Computed values

According to DFT (r2SCAN), Sr8Zr2Ta19Fe19Co2Sb21S8 [P3m1] (remark: the magnetic order is undecided) has a maximum local magnetic moment of 0.40 μB, a magnetization of 0.00 T, a spin polarization ratio at the Fermi energy (absolute value) of 27 % and a min(E_non-FM) − EFM of 1 meV per magnetic atom.
According to r²SCAN with independent particles and HSE06's gap, where absorption reaches 1 per μm, GaPHI [No. 156] (remark: 1.31 eV above the gap) has an optical absorption edge taken at α = 1 μm⁻¹ of 2.79 eV.
According to r²SCAN+rVV10, the (101) surface of InGa [P4/mmm] has a surface energy of 0.55 J m⁻².
According to DFT (r2SCAN), Ni13O14 [No. 148] has a shear modulus of 92 GPa and a Young's modulus E of 240 GPa.
At the DFT (r2SCAN) level, HfSnSe4 [P4122] shows a shear modulus of 23 GPa and a Young's modulus E of 58 GPa.
At the DFT (r2SCAN) level, Cd4TeS3 [No. 156] shows a crystal density of 5.07 g/cm³, a ΔE vs. competing phases of 38 meV/atom and an energy of cohesion of 2.63 eV per atom.
At the a learned potential level, Sc3Hf3Os4Ir2 [No. 164] (pair: Ir Os) shows a minimum ΔE_swap for one atom pair (MLIP energies and geometries, no DFT relaxation) of 0.03 eV and a ΔE of the lowest-energy other atomic arrangement vs. the reference crystal by machine-learning force field (minimal cells, or any cell if clearly more stable than the reference, MLFF-relaxed and not DFT-relaxed) of 0.0 meV/atom.
According to DFT (r2SCAN), CrAlSi [No. 107] has a crystal density of 4.65 g/cm³, a ΔE vs. competing phases of 93 meV/atom, an energy of cohesion of 4.06 eV per atom and an electronic DOS g(EF) of 0.33 per eV per atom.
According to r²SCANh, zinc metatitanate [No. 14] has a computed energy band gap of 4.11 eV. In the lab, ZnTiO3 (R-3) shows a band gap of 3.1 eV.
At the DFT (r2SCAN) level, the (110) surface of PdAuAl2 [Fm-3m] shows a surface energy of 0.92 J m⁻².
At the DFT (r2SCAN) level, the (40-3) surface of Tl2BiSc5Te10 [C2/m] shows a surface energy of 0.31 J m⁻².
At the DFT (r2SCAN) level, the (112) surface of Zn2GeSiSb4 [I-4] shows a surface energy of 0.61 J m⁻².